According to TM, antifluorite Mg2Si ((111) plane strained biaxially by -1%) (remark: doubtful: the gap is so narrow that the bands may be crossed or inverted) has a computed energy band gap of 0.06 eV. Experiment gives unstrained Mg2Si (antifluorite, Fm-3m) a band gap of 0.77 eV (0 K).

According to PET-OMat-S (machine-learned potential), ScTi2B6 in No. 191 has a formation energy from the elements of -0.97 eV per atom.

At the WC level, Sr2La2Ag2SeS5 in No. 8 (remark: doubtful: it includes the strain energy of another functional's geometry) shows a formation energy from the elements of -1.71 eV per atom.

At the r²SCAN level, SrAlGaPo4 in No. 23 shows a volume of 36.3 Å^3/atom.

At the HSE06 level, Mo3Ge2Si4 in No. 21 shows a volume of 13.7 Å^3/atom.

At the SCAN0 level, Ga3AlAsSb3 in No. 25 ((100) plane strained biaxially by -1.2%) shows a computed energy band gap of 1.72 eV.

According to DD-RSH-CAM, LaLuY2O6 in Pm (-1% uniaxial strain along [100]) has a computed energy band gap of 6.65 eV.

At the MACE-MPA-0+D3(BJ) (machine-learned potential) level, Ba2SbNbO6 in C2/m shows a B_0 of 127 GPa.

At the rigid-ion Morse (force field) level, Ba2SrZr3O9 in No. 156 (remark: doubtful) shows a Hill-averaged shear modulus G_H of 102.6 GPa, a VRH-averaged elastic modulus E of 258.7 GPa, a stiffness matrix element C11 of 310.6 GPa, a stiffness matrix element C12 of 103.9 GPa, a stiffness matrix element C13 of 127.7 GPa and a stiffness matrix element C33 of 285.2 GPa.

According to optB88-vdW, WP in P63/mmc (started as wurtzite) has a computed energy band gap of 0.00 eV. In the lab, WP (B31, Pnma) shows a band gap of 0 eV (a metal, no gap).

According to PET-OMat-S (machine-learned potential), AgNi2Sn in No. 123 (remark: without LO-TO splitting) has a maximum zone-center phonon frequency (no LO-TO splitting) of 210 cm^-1.

At the HSE06 level, Zr3MnO in No. 221 (-3% uniaxial strain parallel to [110]) shows a D(E) averaged from about 0.2 eV below to about 0.2 eV above E_F of 0.528 states/eV per atom, a spin polarization near the Fermi level of -36.46 %, a largest on-site spin moment of 4.415 μB, an E_strained − E_unstrained of 9.212 meV per atom and a tension-positive uniaxial stress of -5.420 GPa.

According to PBEsol, Ti4IrAg in No. 123 (remark: without LO-TO splitting) has a maximum zone-center phonon frequency (no LO-TO splitting) of 343 cm^-1.

According to r²SCAN, BaHfBi2 in No. 166 has a formation energy from the elements of -0.67 eV per atom.

At the GAM level, CsOsF6 in No. 148 (-1.5% uniaxial strain parallel to [1-100]) shows a volume of 18.8 Å^3/atom.

At the HSE06 level, Ca2MgAl2Se6 in No. 1 shows a formation energy from the elements of -1.38 eV per atom.

According to r²SCAN, CaPdTe in No. 216 has an electron effective mass of 0.06 m0.

According to r²SCAN, Cr2InB in P63/mmc has a crystal density of 7.159 g/cm3, a mean NN distance of 2.254 angstrom, a length of lattice vector a of 3.034 angstrom, a c of 13.36 angstrom and a mean distance d_avg of the 12 nearest atoms from the In site of 2.955 angstrom.

At the PET-MAD-S 1.6 (machine-learned potential) level, Hf2N2Se in No. 71 shows a lowest optical phonon frequency at Γ (imaginary shown as negative) of 57.82 cm^-1, a mean phonon thermal conductivity κ_ph at a temperature of 300 K of 11.85 W/(m K) and a κ_l,avg (300 K, no isotope scattering) of 12.16 W/(m K).

According to HSE06, RuIn3 in No. 136 (+1.6% uniaxial strain parallel to [110]) has a computed energy band gap of 0.55 eV.

At the PBEsol level, WTaRu6 in No. 187 (remark: without LO-TO splitting) shows a maximum zone-center phonon frequency (no LO-TO splitting) of 240 cm^-1.

At the SCAN+rVV10 level, CuNiO2 in No. 12 shows a D(E) averaged from about 0.4 eV below to about 0.4 eV above E_F of 0.415 states/eV per atom, a spin polarization near the Fermi level of 95.22 % and a largest on-site spin moment of 1.147 μB.

According to SCAN+rVV10, HfSi2C3 in No. 44 has a computed energy band gap of 0.71 eV.

According to vdW-DF2, LiAu in P4/nmm (4 + 4 superlattice) has a D(E) averaged from about 0.4 eV below to about 0.4 eV above E_F of 0.338 states/eV per atom.

At the r²SCAN level, ScRh2In in No. 225 shows a volume of 16.3 Å^3/atom.

According to LDA, Fe2CoPd2Ni in No. 99 has a computed energy band gap of 0.00 eV.

According to PBEsol, LaAlGe2 in P-3m1 has a stiffness matrix element C33 of 116.6 GPa, a stiffness matrix element C44 of 49.15 GPa, a Poisson's ratio (Voigt–Reuss–Hill average) of 0.330, an isotropic aggregate V_P of 4.368 km/s, a v_t (polycrystal) of 2.201 km/s and an elastic-constant Debye temperature T_D of 260.7 K.

According to HSE06, Ag4C2S3O3 in No. 6 (remark: doubtful: it includes the strain energy of another functional's geometry) has a formation energy from the elements of -0.39 eV per atom.

According to HSE06, Mg2AsN3 in Cmc21 has a computed energy band gap of 4.11 eV.

According to HSE06, LaPt3Zn2 in No. 191 has a formation energy from the elements of -0.98 eV per atom.

At the PBEsol level, CdHgS2 in P3m1 (1 + 1 superlattice) shows a volume of 25.0 Å^3/atom.

According to PBEsol, BaPt3Ag2 in P6/mmm has a volume of 19.6 Å^3/atom.